Simulation summary

- K2PdH6 (space group Fm-3m): WC (remark: doubtful) m_h* (harmonic average over directions) 2.692 m_0
- PbCd5S6 (space group R3): optPBE-vdW m_h* (harmonic average over directions) 1.366 m_0